Computed values

- Ga3Rh4Sc in R-3m: r2SCAN meta-GGA V/N 14.2 A^3/atom
- Sc2Mg2Ir4B in I4/mmm: r2SCAN meta-GGA unscreened plasma frequency 3.55 eV, RMS Fermi velocity 5.52 ×10⁵ m/s, ρλ 24.4 ×10⁻¹⁶ Ω m², minimum plasma frequency 2.15 eV, largest intraband plasma frequency 5.34 eV, electrical resistivity times electron mean free path (ρ·λ) for transport along the best axis 12.1 ×10⁻¹⁶ Ω m²
- ordered Cs0.5Rb0.5VBr4 in R-3: r2SCAN+U+rVV10 calculated min. direct gap 2.08 eV
- ZnRhY in Cmcm: r2SCAN meta-GGA Zn quadrupolar coupling magnitude 23.6 MHz, highest ν_NQR(Zn) 6.95 MHz
- Ni4(PO4)3 in I-42d: r2SCAN+U calculated width of the forbidden gap in the insulating spin sub-band 4.05 eV
- BaP2TeS8 in R-3: r2SCAN meta-GGA CBM effective mass 1.10 m_e
- Tl2Cu2MnTe4 in C2/m: r2SCAN+rVV10 heat of formation -0.29 eV/atom
- Zr3NiN in Cmcm: r2SCAN meta-GGA CIELAB lightness 77, a* value 5, color parameter b* 9, CIE 1976 a,b chroma 10
- InPd6La in P4/mmm: r2SCAN meta-GGA V/N 17.3 A^3/atom
- NiSbO2 in C2221: r2SCAN+U CBM effective mass 0.25 m_e
- Pb2Br3F in C2/m: r2SCAN+rVV10 mean Pb Bader volume 24.2 Å³, mean Br Bader volume 37.1 Å³, mean F Bader volume 16.2 Å³
- AgSrBa4 in C2/c: r2SCAN meta-GGA zz component of the Sr electric-field-gradient tensor in its principal axis system -1.88 ×10²¹ V/m², EFG asymmetry parameter η at the Sr site 0.40, Sr quadrupolar coupling magnitude 13.9 MHz, highest ν_NQR(Sr) 2.28 MHz, zz component of the Ag electric-field-gradient tensor in its principal axis system -5.66 ×10²¹ V/m², EFG asymmetry parameter η at the Ag site 0.81
- Sn4In5Sr2 in C2/m: r2SCAN meta-GGA stiffness matrix element C46 -4.4 GPa
- ordered Ba0.5Sr0.5Mg in P4/mmm: r2SCAN meta-GGA unscreened Drude plasma energy 3.68 eV, minimum unscreened plasma energy over polarizations 3.59 eV, energy of the lowest plasmon mode 7.73 eV, localised surface plasmon Q factor (−ε_1/ε_2) for 633 nm light 0.23, α_s (opaque sample) 38 %, visible light transmittance of a 10 nm film 37 %
- NpNa2Cl5 in Cmcm: r2SCAN+U Np 6d orbital occupancy per atom 1.6, Np 5f orbital occupancy per atom 4.2, neptunium 5f band centre (filled states only, valence band top at zero) -0.27 eV, Cl 3p orbital occupancy per atom 5.5, chlorine 3p band centre (filled states only, valence band top at zero) -2.96 eV
- TiHTeI in R3m: r2SCAN+rVV10 CBM effective mass 1.00 m_e